{"formula": "Al₅As₃Se₃", "sg": "No. 25", "xc": "r2SCAN", "hole eff. mass (directional harmonic avg.) [mₑ]": 0.985}
{"formula": "SiBi4Te7", "sg": "P-3m1", "case": "+0.75% biaxial strain in the (0001) plane", "xc": "LC-ωPBE", "calculated smallest direct gap [eV]": 4.731}
{"formula": "Co-Cu compound CoCu₃", "sg": "No. 129", "xc": "HISS", "remark": "doubtful", "maximum local spin moment [Bohr magnetons]": 1.845}
{"formula": "cesium rubidium rhodium oxide CsRb₂RhO₄", "sg": "No. 119", "case": "-3% uniaxial strain parallel to [001]", "xc": "mBEEF", "maximum local spin moment [Bohr magnetons]": 0.924}